Calculated properties

## Na2SnGeF4Br2 in Pm
TASK results
remark: doubtful
me*: 1.18 m0

## trigonal LiRhSe2 in P-3m1, #164
N12 results
remark: doubtful
me*: 0.26 m0

## trigonal InSiS3 in P-31m, #162
rev-vdW-DF2 results
me*: 0.19 m0

## InGa5Te4S2 in Cm, sheet, 1 layer
HISS results
me*: 0.32 m0

## monoclinic K2BaCd2Te4 in C2/m, #12
HISS results
me*: 0.23 m0

## triclinic K2MnHgCl6 in P-1, #2
DFT (r2SCAN) results
remark: not the ground state
me*: 0.45 m0

## tetragonal Ag2GaBS4 in I-4, #82
DFT (PBEsol) results
me*: 0.19 m0

## tetragonal Li2YLuF8 in I-4, #82
DFT (LDA) results
me*: 0.57 m0

## InGa2AlS6 in C2/c
DFT (r2SCAN) results
me*: 0.20 m0

## rhombohedral Ba3Si2GeO9 in R-3m, #166
mBJ results
me*: 0.43 m0

## Ge4Se5O3 in P1
vdW-DF-cx results
me*: 0.44 m0

## tetragonal NaAg2PS4 in I-42m, #121
DFT (r2SCAN) results
me*: 0.27 m0

## hexagonal YTlSeTe in P-6m2, #187
WC results
remark: doubtful
me*: 0.40 m0

## monoclinic Sc2BiSbSe6 in Cm, #8
HLE17 results
me*: 0.61 m0

## monoclinic InTaOBr4 in C2, #5, two-dimensional crystal, number of layers: 1
DFT (PBEsol) results
me*: 0.44 m0

## monoclinic Ba4SiGeO8 in Pm, #6
DFT (PBEsol) results
me*: 0.46 m0

## trigonal Ba3BiAsS8 in P3m1, #156
DFT (r2SCAN) results
me*: 0.27 m0

## orthorhombic InSbTe3 in Pnma, #62, two-dimensional crystal, 3 layers thick
rVV10 results
me*: 0.23 m0

## TlInB2O6 in R-3
DFT (LDA) results
me*: 0.44 m0

## tetragonal K2TeI4 in I4/mmm, #139
TM results
me*: 0.43 m0

## orthorhombic GaB2N3 in Amm2, #38
r2SCAN+rVV10 results
me*: 0.56 m0

## triclinic ordered Mo0.5W0.5O3 in P1, #1
N12 results
remark: doubtful
me*: 0.90 m0

## monoclinic Mg2HfTi3O10 in Cm, #8
DFT (PBEsol) results
remark: doubtful
me*: 2.53 m0

## rhombohedral Bi2Se2Te in R3m, #160
HSE06+D3 results
me*: 0.15 m0